Within r2SCAN+U+rVV10, Cr₃TeI₆Cl [P3m1, no. 156] is found to have an electron mass (in the ab plane) of 1.0 m_e.
C₁₁H₁₆Ag₄I₄N₄ [P2/c, no. 13] was studied in r2SCAN+rVV10, where its electron mass (along b) equals 0.61 m_e, its electron mass (at 4° from the normal to the bc plane) equals 1.9 m_e and its electron mass (at 4° from c) equals 2.7 m_e.
Within r2SCAN+rVV10, Rb₂SmYTe₄ [P2/m, no. 10] is found to have an electron mass (along b) of 0.43 m_e, an electron mass (along a) of 0.46 m_e and an electron mass (normal to the ab plane) of 0.74 m_e.
Within r²SCAN, K₃WN₃ [Cmcm, no. 63] is found to have an electron mass (along c) of 0.22 m_e, an electron mass (along a) of 2.3 m_e and an electron mass (along b) of 2.5 m_e.
Within r²SCAN, GaSbO₄ [I4₁md, no. 109] is found to have an electron mass (in the ab plane) of 0.28 m_e and an electron mass (along c) of 0.23 m_e.
Within r2SCAN+U, Mn(VO)₂(PO₄)₂ [P2₁/c, no. 14] is found to have an electron mass (along c) of 4.1 m_e.
AcNiRhO₆ [P312, no. 149] was studied in r2SCAN+U, where its electron mass (in the ab plane) equals 6.8 m_e.
Within r2SCAN+U, WO(PO₄) [C2/c, no. 15] is found to have an electron mass (along c) of 0.60 m_e, an electron mass (normal to the bc plane) of 1.2 m_e and an electron mass (along b) of 13 m_e.
CaCN₂ [P2₁/c, no. 14] was studied in r²SCAN, where its electron mass (at 3° from c) equals 1.6 m_e, its electron mass (along b) equals 1.8 m_e and its electron mass (at 3° from the normal to the bc plane) equals 1.8 m_e.
Li₂BeGeS₄ [I-4, no. 82] was studied in r²SCAN, where its electron mass (in the ab plane) equals 1.2 m_e and its electron mass (along c) equals 0.66 m_e.
CsAgIn₂Br₈ [P-3, no. 147] was studied in r2SCAN+rVV10, where its electron mass (in the ab plane) equals 0.37 m_e and its electron mass (along c) equals 0.41 m_e.
Li2NpBr6 [P-31m] was studied in r2SCAN+rVV10, where its electron mass (in the ab plane) equals 15 m_e and its electron mass (along c) equals 19 m_e.
Within r2SCAN+rVV10, Cs₂Ag₂CdCl₆ [R-3m, no. 166] is found to have an electron mass (in the ab plane) of 0.28 m_e and an electron mass (along c) of 0.39 m_e.
Rb₃VTe₃Se [R3m, no. 160] was studied in r2SCAN+rVV10, where its electron mass (in the ab plane) equals 1.2 m_e and its electron mass (along c) equals 2.1 m_e.
Within r2SCAN+U+rVV10, HgVSbCl₆ [P312, no. 149] is found to have an electron mass (in the ab plane) of 4.1 m_e.
KSrI₂Br [Cmcm, no. 63] was studied in r2SCAN+rVV10, where its electron mass (along a) equals 0.36 m_e, its electron mass (along b) equals 0.72 m_e and its electron mass (along c) equals 1.5 m_e.
Within r²SCAN, Ge₇Si₂₅ [P1, no. 1] is found to have an electron mass (at 6° from [110]) of 0.29 m_e, an electron mass (at 6° from [1−10]) of 0.39 m_e and an electron mass (along c) of 0.43 m_e.
NbVCo₂Ge₂ [Pm, no. 6] was studied in r²SCAN, where its electron mass (normal to the ab plane) equals 0.35 m_e, its electron mass (along b) equals 0.63 m_e and its electron mass (along a) equals 0.65 m_e.
Bi2B8O15 [P21] was studied in r²SCAN, where its electron mass (at 3° from a) equals 0.98 m_e, its electron mass (along b) equals 3.0 m_e and its electron mass (at 3° from the normal to the ab plane) equals 5.9 m_e.
Within r2SCAN+rVV10, C₁₂H₁₃NOS [P2₁, no. 4] is found to have an electron mass (along b) of 5.7 m_e and an electron mass (at 2° from a) of 11 m_e.
Ba₂CaGa₂O₆ [I4/mmm, no. 139] was studied in r²SCAN, where its electron mass (in the ab plane) equals 0.30 m_e and its electron mass (along c) equals 0.97 m_e.
Ca(H2PO4)2·H2O [P-1] was studied in r2SCAN+rVV10, where its electron mass (at 5° from a) equals 0.54 m_e, its electron mass (at 8° from the normal to the ac plane) equals 0.56 m_e and its electron mass (at 4° from the normal to the ab plane) equals 0.69 m_e.
GdYO₃ [Pnma, no. 62] was studied in r²SCAN, where its electron mass (along c) equals 21 m_e and its electron mass (along a) equals 29 m_e.
Within r2SCAN+rVV10, C6H4Ag2N8 [Pna21] is found to have an electron mass (along b) of 2.6 m_e, an electron mass (along a) of 8.3 m_e and an electron mass (along c) of 20 m_e.
AgCdScBr₆ [P-31c, no. 163] was studied in r2SCAN+rVV10, where its electron mass (in the ab plane) equals 1.7 m_e and its electron mass (along c) equals 5.2 m_e.
Within r2SCAN+rVV10, C₁₈H₁₂Lu₂O₁₄ [P-1, no. 2] is found to have an electron mass (at 17° from the normal to the bc plane) of 2.5 m_e, an electron mass (at 14° from c) of 3.7 m_e and an electron mass (at 18° from the normal to the ac plane) of 6.3 m_e.
CsLuUS₅ [Cmcm, no. 63] was studied in r2SCAN+rVV10, where its electron mass (along a) equals 7.8 m_e.
Within r2SCAN+rVV10, Cs2MnSiS4 [Fddd] is found to have an electron mass (along b) of 2.4 m_e, an electron mass (along a) of 3.9 m_e and an electron mass (along c) of 9.1 m_e.
Within r2SCAN+rVV10, W2Te3Se [P-6m2] is found to have an electron mass (in the ab plane) of 0.31 m_e.
Within r²SCAN, SrB2O4 [Cccm] is found to have an electron mass (along a) of 0.50 m_e, an electron mass (along b) of 1.6 m_e and an electron mass (along c) of 2.1 m_e.
AgBiOS [P4/nmm, no. 129] was studied in r²SCAN, where its electron mass (in the ab plane) equals 0.25 m_e and its electron mass (along c) equals 0.43 m_e.
Within r2SCAN+rVV10, CuSeO₃ [C2/m, no. 12] is found to have an electron mass (at 19° from c) of 2.1 m_e, an electron mass (along b) of 6.1 m_e and an electron mass (at 19° from the normal to the bc plane) of 11 m_e.